Simulation summary

Zr<sub>2</sub>Sn<sub>2</sub>S<sub>5</sub>Se<sub>3</sub> in P3m1, no. 156, at 2 gigapascals by HSE06+D3 → theoretical electronic band gap 1.18 eV
In<sub>2</sub>Al<sub>2</sub>BP<sub>5</sub> in Cm, no. 8, +2.4% (010) biaxial strain, out-of-plane dimension fixed by GW (G0W0@r2SCAN) → theoretical electronic band gap 1.56 eV
Rb<sub>2</sub>SiH<sub>5</sub>F in I4mm, no. 107 by DD-r2SCANH → theoretical electronic band gap 5.59 eV
LiNbRuSi in F-43m, no. 216 by GAM → theoretical electronic band gap 0.25 eV
MnAlB in C2/m, no. 12 by AM05 → theoretical electronic band gap 0.00 eV
SrLa3Mg4 in Cmmm by HSE → theoretical electronic band gap 0.00 eV
AlB4Sb3As2 in R3m by GGA-PBEsol → theoretical electronic band gap 0.00 eV
Ga<sub>4</sub>P<sub>3</sub>Bi in I-42m, no. 121 by optB88-vdW → theoretical electronic band gap 0.17 eV
Cd<sub>3</sub>Cu<sub>3</sub>TeS<sub>3</sub>Se<sub>2</sub> in Cm, no. 8 by r²SCAN → theoretical electronic band gap 0.00 eV
TiRuAl<sub>2</sub> in F-43m, no. 216 by ωB97X → theoretical electronic band gap 4.62 eV
Mg<sub>2</sub>PbS<sub>3</sub> in P-3m1, no. 164 by HSE → theoretical electronic band gap 1.82 eV
Mo<sub>5</sub>Ge<sub>3</sub> in I4/mcm, no. 140, -1.5% strain applied along the [110] axis by HSE → theoretical electronic band gap 0.00 eV; vs measured: unstrained Mo5Ge3 (I4/mcm): band gap 0 eV (metallic, no gap)
Cu<sub>2</sub>MnSiS<sub>3</sub>Se in Cm, no. 8, at 5 gigapascals by HSE → theoretical electronic band gap 2.33 eV
CuCrTe<sub>2</sub> in R-3m, no. 166, at 8 gigapascals by HSE (remark: doubtful: it relaxed to a cell whose proportions differ from the given one's by over 8%) → theoretical electronic band gap 0.00 eV
β-GaN, -0.8% strain applied along the [110] axis by CAM-B3LYP → theoretical electronic band gap 6.08 eV; vs measured: unstrained GaN (cubic, F-43m): band gap 3.3 eV
SrSiOSe<sub>2</sub> in P2<sub>1</sub>2<sub>1</sub>2<sub>1</sub>, no. 19 by SOGGA → theoretical electronic band gap 3.04 eV
NiFe2Se4 in C2/m by r²SCAN (remark: doubtful) → theoretical electronic band gap 0.00 eV
SrCuSe<sub>2</sub> in Cmcm, no. 63, lattice parameters set to SrCuS<sub>2</sub> values by HSE → theoretical electronic band gap 0.00 eV
MgSc<sub>2</sub>GeN<sub>4</sub> in I-42m, no. 121 by GGA-PBEsol → theoretical electronic band gap 2.69 eV
TiO2(B) in C2/m, -0.5% uniaxial strain along [100] by TPSS → theoretical electronic band gap 2.85 eV; vs measured: TiO2 (TiO2 (B), C2/m): band gap 3.0 eV (n-type)
LiAgAl2Sn2Se8 in Imm2 by HSE → theoretical electronic band gap 0.88 eV
MgSc<sub>2</sub>Fe in P4/mmm, no. 123, -2% (001) biaxial strain by LDA → theoretical electronic band gap 0.00 eV
BaSrGeS<sub>4</sub> in P2<sub>1</sub>/m, no. 11, -2.4% strain applied along the [100] axis by HLE16 → theoretical electronic band gap 3.13 eV
ErTiSi in P4/nmm, no. 129, +2.4% (110) biaxial strain, out-of-plane dimension fixed by HSEsol → theoretical electronic band gap 0.00 eV